At the SCAN level, alpha-Rh₂As shows a theoretical band gap of 0.0 eV. At the PET-OMAD-S (machine-learned potential) level, InAl5As3Sb3 in P3m1 shows an energy of formation of -0.2 eV/atom. According to TASK, hexagonal NaNbTe₂ in P6̄m2 (remark: doubtful) has a hole mass (harmonic mean over directions) of 0.537 m_e. According to PBEsol, monoclinic Ba₂Mg₂TeSe₃ in Pm has an energy of formation of -1.5 eV/atom.